First-principles data

r²SCAN+U run on monoclinic BaMnB₂O₅(111̄) (P2₁/c), a half-occupied layer of Ba termination above O finished: outward relaxation of surface Ba atoms relative to the slab center = -0.28 Å
r²SCAN+U run on triclinic BaCrP₂O₇(001) (P1̄), BaO termination above PO₂ finished: local moment on the chromium atoms nearest the surface = 3.09 Bohr magnetons
r²SCAN run on monoclinic ZrO2 (P21/c), Mg on Zr's site next to Ta on Zr's site finished: metastable acceptor level (0/−1) above Ev = 0.20 eV
r²SCAN run on rutile tin(IV) oxide (P4₂/mnm), Al_Sn–N_O (remark: the host may rearrange around Al_Sn–N_O(0)) finished: metastable donor level (+1/0) above Ev = 0.81 eV, metastable acceptor level (0/−1) above Ev = 0.35 eV